Simulation summary

* P6/mmm YSi2(11-20) on R-3m MoB2(01-12): r2SCAN+rVV10 ideal work of separation (W_sep) 3.00 J/m², shortest nearest-neighbour distance across the interface 2.13 Å, Φ(YSi2) − Φ(MoB2) -0.42 eV
* Fd-3m Ca2Nb2O7(110) on Pnma GeSe(001): r2SCAN+rVV10 ideal work of separation (W_sep) 0.69 J/m², shortest nearest-neighbour distance across the interface 1.80 Å
* Pt3Sn(111)/RuB2(210) stack: r2SCAN+rVV10 separation work 3.27 J/m², work of adhesion W_ad (at most 2γ_metal) 3.27 J/m², interfacial separation 1.27 Å
* hexagonal NbB2(10-11)/cubic ZnTe(110) junction: r2SCAN+rVV10 (remark: this method failed a lab check: work of separation) ideal work of separation (W_sep) 0.95 J/m²
* P-4m2 AlGaAs2(112) [zincblende (110)] on Pmc21 AlGaN2(100) [wurtzite (11-20)]: r2SCAN+rVV10 ideal work of separation (W_sep) 1.34 J/m², shortest nearest-neighbour distance across the interface 1.88 Å, interface dipole potential 0.11 eV
* Cr(110) on MgF2(101) (rutile structure): r2SCAN+rVV10 (remark: this method failed a lab check: a work of adhesion's change between two substrates) separation work 0.79 J/m², work of adhesion W_ad (at most 2γ_metal) 0.79 J/m², equilibrium contact angle 138 °
* P3121 BaZnO2(0001) on R-3m Ba3Nb2O8(0001): r2SCAN+rVV10 ideal work of separation (W_sep) 1.52 J/m², shortest nearest-neighbour distance across the interface 2.07 Å, interface dipole potential 2.28 eV
* NiAl(110) on BeAl2O4(100) (olivine structure): r2SCAN+rVV10 (remark: this method failed a lab check: a work of adhesion's change between two substrates) separation work 1.40 J/m², work of adhesion W_ad (at most 2γ_metal) 1.40 J/m², equilibrium contact angle 107 °